Calculated properties

rev-vdW-DF2 predicts that NbBr2 adsorbed on the Si-terminated NbSi2(10-12) surface (remark: the surface itself rearranges) has a d(Nb_ads–Si_surf), shortest of 2.50 Å, a shortest niobium-niobium bond from adsorbate to surface of 2.81 Å, a d(Br_ads–Nb_surf), shortest of 2.77 Å and a maximum Nb-Br bond length within the adsorbate of 2.68 Å.